CaF2 in No. 225, Y_Ca–V_F pair, charge-state-specific ground-state geometry by HSE06 (remark: not checked against measurements) → hydrostatic strain-induced shift in formation energy for charge state q = 0 at ΔV/V = -1.5% 21 meV, hydrostatic strain-induced shift in formation energy for charge state q = 0 at ΔV/V = +1.5% -23 meV, E_f(ε) − E_f(0) for charge state q = 0, biaxial strain ε = -2% in the (001) plane, most favorable orientation 36 meV, E_f(ε) − E_f(0) for charge state q = 0, biaxial strain ε = +2% in the (001) plane, most favorable orientation -51 meV, formation energy at -1% strain under [110] uniaxial stress relative to the unstrained crystal, charge state 0, energetically most favourable orientation 2 meV, formation energy at +1% strain under [110] uniaxial stress relative to the unstrained crystal, charge state 0, energetically most favourable orientation -10 meV
rhombohedral LaAlO3 in R-3c, F on O's site next to Sr on La's site, in its lowest form at each charge by HSE06 (remark: rough, as the host's stress is far from linear; depends on the cell's size; not checked against measurements) → hydrostatic strain-induced shift in formation energy for charge state q = 0 at ΔV/V = -1.5% 12 meV, hydrostatic strain-induced shift in formation energy for charge state q = 0 at ΔV/V = +1.5% -16 meV, formation energy at +2% (001) biaxial strain relative to the unstrained crystal, q = 0 352 meV
monoclinic HfO2 in No. 14, Rh_i center, charge-state-specific ground-state geometry by HSE06 (remark: not checked against measurements) → ΔE^f (q = -1, EF = Ev, hydrostatic, ΔV/V0 = -1.5%) 185 meV, ΔE^f (q = -1, EF = Ev, hydrostatic, ΔV/V0 = +1.5%) -161 meV, change in defect formation energy at -2% biaxial strain in the (001) plane for charge state -1, with the Fermi level at the VBM 520 meV, change in defect formation energy at +2% biaxial strain in the (001) plane for charge state -1, with the Fermi level at the VBM -422 meV, formation energy relative to the unstrained crystal at -1% strain under [100] uniaxial stress, charge -1, Fermi energy at the valence band edge 75 meV, formation energy relative to the unstrained crystal at +1% strain under [100] uniaxial stress, charge -1, Fermi energy at the valence band edge -71 meV
cassiterite (SnO2), Au_Sn center, charge-state-specific ground-state geometry by HSE06 (remark: not checked against measurements) → ΔE^f (q = +1, EF = Ev, hydrostatic, ΔV/V0 = -1.5%) -71 meV, ΔE^f (q = +1, EF = Ev, hydrostatic, ΔV/V0 = +1.5%) 65 meV, change in defect formation energy at -2% biaxial strain in the (001) plane for charge state +1, with the Fermi level at the VBM -164 meV, change in defect formation energy at +2% biaxial strain in the (001) plane for charge state +1, with the Fermi level at the VBM 130 meV, formation energy relative to the unstrained crystal at -1% strain under [100] uniaxial stress, charge +1, Fermi energy at the valence band edge -19 meV, formation energy relative to the unstrained crystal at +1% strain under [100] uniaxial stress, charge +1, Fermi energy at the valence band edge 12 meV
wurtzite AlN in P63mc, Hf on Al's site next to Si on Al's site, in its lowest form at each charge by HSE06 (remark: not checked against measurements) → ΔE^f (q = -1, EF = Ev, hydrostatic, ΔV/V0 = -1.5%) 244 meV, ΔE^f (q = -1, EF = Ev, hydrostatic, ΔV/V0 = +1.5%) -241 meV, change in defect formation energy at -2% biaxial strain in the (001) plane for charge state -1, with the Fermi level at the VBM 541 meV, change in defect formation energy at +2% biaxial strain in the (001) plane for charge state -1, with the Fermi level at the VBM -575 meV, formation enthalpy change of the defect in charge state -1 with uniaxial loading along [100] to -1% strain, preferred orientation, Fermi energy at the valence-band edge 95 meV, formation enthalpy change of the defect in charge state -1 with uniaxial loading along [100] to +1% strain, preferred orientation, Fermi energy at the valence-band edge -114 meV
GaAs, Rh_Ga center, charge-state-specific ground-state geometry by HSE06 → ΔE^f (q = -1, EF = Ev, hydrostatic, ΔV/V0 = -1.5%) -5 meV, ΔE^f (q = -1, EF = Ev, hydrostatic, ΔV/V0 = +1.5%) 4 meV, change in defect formation energy at -2% biaxial strain in the (001) plane, most favorable orientation, charge state -1, Fermi level at the VBM -98 meV, change in defect formation energy at +2% biaxial strain in the (001) plane, most favorable orientation, charge state -1, Fermi level at the VBM -137 meV, formation enthalpy change of the defect in charge state -1 with uniaxial loading along [110] to -1% strain, preferred orientation, Fermi energy at the valence-band edge -62 meV, formation enthalpy change of the defect in charge state -1 with uniaxial loading along [110] to +1% strain, preferred orientation, Fermi energy at the valence-band edge -33 meV
GaN, B_Ga–Zn_Ga pair, charge-state-specific ground-state geometry by HSE06 (remark: not checked against measurements) → ΔE^f (q = -1, EF = Ev, hydrostatic, ΔV/V0 = -1.5%) -220 meV, ΔE^f (q = -1, EF = Ev, hydrostatic, ΔV/V0 = +1.5%) 208 meV, change in defect formation energy at -2% biaxial strain in the (001) plane for charge state -1, with the Fermi level at the VBM -531 meV, change in defect formation energy at +2% biaxial strain in the (001) plane for charge state -1, with the Fermi level at the VBM 312 meV, formation enthalpy change of the defect in charge state -1 with uniaxial loading along [100] to -1% strain, preferred orientation, Fermi energy at the valence-band edge -132 meV, formation enthalpy change of the defect in charge state -1 with uniaxial loading along [100] to +1% strain, preferred orientation, Fermi energy at the valence-band edge 32 meV
ZrSiO4 in I41/amd, F on O's site next to P on Si's site, in its lowest form at each charge by HSE06 (remark: the pair may not be bound; not checked against measurements) → ΔE^f (q = +2, EF = Ev, hydrostatic, ΔV/V0 = -1.5%) 33 meV, ΔE^f (q = +2, EF = Ev, hydrostatic, ΔV/V0 = +1.5%) -37 meV, change in defect formation energy at -2% biaxial strain in the (001) plane for charge state +2, with the Fermi level at the VBM 73 meV, change in defect formation energy at +2% biaxial strain in the (001) plane for charge state +2, with the Fermi level at the VBM -77 meV, formation enthalpy change of the defect in charge state +2 with uniaxial loading along [100] to -1% strain, preferred orientation, Fermi energy at the valence-band edge -9 meV, formation enthalpy change of the defect in charge state +2 with uniaxial loading along [100] to +1% strain, preferred orientation, Fermi energy at the valence-band edge -49 meV
alpha-Al2O3, Ca_Al–F_O pair, charge-state-specific ground-state geometry by HSE06 (remark: not checked against measurements) → ΔE^f (q = -2, EF = Ev, hydrostatic, ΔV/V0 = -1.5%) 435 meV, ΔE^f (q = -2, EF = Ev, hydrostatic, ΔV/V0 = +1.5%) -434 meV, change in defect formation energy at -2% biaxial strain in the (001) plane for charge state -2, with the Fermi level at the VBM 959 meV, change in defect formation energy at +2% biaxial strain in the (001) plane for charge state -2, with the Fermi level at the VBM -1546 meV, formation enthalpy change of the defect in charge state -2 with uniaxial loading along [100] to -1% strain, preferred orientation, Fermi energy at the valence-band edge 151 meV, formation enthalpy change of the defect in charge state -2 with uniaxial loading along [100] to +1% strain, preferred orientation, Fermi energy at the valence-band edge -292 meV
baddeleyite (ZrO2), Mg_Zr–Si_Zr pair, charge-state-specific ground-state geometry by HSE06 (remark: not checked against measurements) → ΔE^f (q = -2, EF = Ev, hydrostatic, ΔV/V0 = -1.5%) 39 meV, ΔE^f (q = -2, EF = Ev, hydrostatic, ΔV/V0 = +1.5%) -14 meV, change in defect formation energy at -2% biaxial strain in the (001) plane for charge state -2, with the Fermi level at the VBM -203 meV, change in defect formation energy at +2% biaxial strain in the (001) plane for charge state -2, with the Fermi level at the VBM 76 meV, formation energy relative to the unstrained crystal at -1% strain under [100] uniaxial stress, charge -2, Fermi energy at the valence band edge 30 meV, formation energy relative to the unstrained crystal at +1% strain under [100] uniaxial stress, charge -2, Fermi energy at the valence band edge -28 meV
beta-Si3N4 in No. 176, C_N–Mg_Si pair, charge-state-specific ground-state geometry by HSE06 (remark: the supercell may bias an open shell's anisotropy; not checked against measurements) → hydrostatic strain-induced shift in formation energy for charge state q = 0 at ΔV/V = -1.5% 222 meV, hydrostatic strain-induced shift in formation energy for charge state q = 0 at ΔV/V = +1.5% -232 meV, formation energy at -2% (001) biaxial strain relative to the unstrained crystal, q = 0 642 meV, formation energy at +2% (001) biaxial strain relative to the unstrained crystal, q = 0 -813 meV, formation energy at -1% strain under [100] uniaxial stress relative to the unstrained crystal, charge state 0, energetically most favourable orientation 30 meV, formation energy at +1% strain under [100] uniaxial stress relative to the unstrained crystal, charge state 0, energetically most favourable orientation -159 meV
HfZrO4 in No. 7, Ga_Hf–Y_Zr pair, ordered alloy, lowest-energy configuration for each charge state by HSE06 (remark: not checked against measurements) → hydrostatic strain-induced shift in formation energy for charge state q = 0 at ΔV/V = -1.5% 170 meV, hydrostatic strain-induced shift in formation energy for charge state q = 0 at ΔV/V = +1.5% -175 meV, formation energy at -2% (001) biaxial strain relative to the unstrained crystal, q = 0 205 meV, formation energy at +2% (001) biaxial strain relative to the unstrained crystal, q = 0 -278 meV, change in defect formation energy at -1% strain under uniaxial stress along [100], charge state 0 -8 meV, change in defect formation energy at +1% strain under uniaxial stress along [100], charge state 0 -2 meV
monoclinic Ga2O3, Be_Ga–Cl_O pair, charge-state-specific ground-state geometry by HSE06 (remark: the supercell may bias an open shell's anisotropy; not checked against measurements) → ΔE^f (q = +1, EF = Ev, hydrostatic, ΔV/V0 = -1.5%) 56 meV, ΔE^f (q = +1, EF = Ev, hydrostatic, ΔV/V0 = +1.5%) -56 meV, change in defect formation energy at +2% biaxial strain in the (001) plane for charge state +1, with the Fermi level at the VBM 57 meV, formation energy relative to the unstrained crystal at -1% strain under [100] uniaxial stress, charge +1, Fermi energy at the valence band edge 15 meV, formation energy relative to the unstrained crystal at +1% strain under [100] uniaxial stress, charge +1, Fermi energy at the valence band edge -16 meV
CdTe, V_Te–V_Te pair, charge-state-specific ground-state geometry by HSE06 (remark: the pair may not be bound; not checked against measurements) → ΔE^f (q = +4, EF = Ev, hydrostatic, ΔV/V0 = -1.5%) 318 meV, ΔE^f (q = +4, EF = Ev, hydrostatic, ΔV/V0 = +1.5%) -324 meV, change in defect formation energy at -2% biaxial strain in the (001) plane, most favorable orientation, charge state +4, Fermi level at the VBM 468 meV, change in defect formation energy at +2% biaxial strain in the (001) plane, most favorable orientation, charge state +4, Fermi level at the VBM 17 meV, formation enthalpy change of the defect in charge state +4 with uniaxial loading along [110] to -1% strain, preferred orientation, Fermi energy at the valence-band edge 222 meV, formation enthalpy change of the defect in charge state +4 with uniaxial loading along [110] to +1% strain, preferred orientation, Fermi energy at the valence-band edge 13 meV
GaP, Mo_Ga center, charge-state-specific ground-state geometry by HSE06 (remark: not checked against measurements) → ΔE^f (q = +1, EF = Ev, hydrostatic, ΔV/V0 = -1.5%) 35 meV, ΔE^f (q = +1, EF = Ev, hydrostatic, ΔV/V0 = +1.5%) -33 meV, change in defect formation energy at -2% biaxial strain in the (001) plane, most favorable orientation, charge state +1, Fermi level at the VBM 123 meV, change in defect formation energy at +2% biaxial strain in the (001) plane, most favorable orientation, charge state +1, Fermi level at the VBM 79 meV, formation enthalpy change of the defect in charge state +1 with uniaxial loading along [110] to -1% strain, preferred orientation, Fermi energy at the valence-band edge 71 meV, formation enthalpy change of the defect in charge state +1 with uniaxial loading along [110] to +1% strain, preferred orientation, Fermi energy at the valence-band edge 20 meV
cubic BAs, Sb_B center, charge-state-specific ground-state geometry by HSE06 (remark: not checked against measurements) → ΔE^f (q = +1, EF = Ev, hydrostatic, ΔV/V0 = -1.5%) 347 meV, ΔE^f (q = +1, EF = Ev, hydrostatic, ΔV/V0 = +1.5%) -338 meV, change in defect formation energy at -2% biaxial strain in the (001) plane, most favorable orientation, charge state +1, Fermi level at the VBM 795 meV, change in defect formation energy at +2% biaxial strain in the (001) plane, most favorable orientation, charge state +1, Fermi level at the VBM -511 meV, formation enthalpy change of the defect in charge state +1 with uniaxial loading along [110] to -1% strain, preferred orientation, Fermi energy at the valence-band edge 225 meV, formation enthalpy change of the defect in charge state +1 with uniaxial loading along [110] to +1% strain, preferred orientation, Fermi energy at the valence-band edge -149 meV